Computed values

| compound | symmetry | system | theory | result |
|---|---|---|---|---|
| trigonal InGa2N3 | P3m1, no. 156 | - | DFT (PBEsol) | a 3.293 Å; c 16.23 Å; density 6.458 g/cm³; average nearest-neighbor distance 1.982 Å; shortest In–neighbor distance in the first coordination shell 2.085 Å; distance from indium to the furthest atom in its first coordination sphere 2.173 Å |
| TiSi2O6 | C2 | +1.5% biaxial strain in the (001) plane, other dimensions held | rigid-ion Morse (force field) | strain energy 1.373 meV atom⁻¹; average in-plane stress (tensile positive) 1.040 GPa |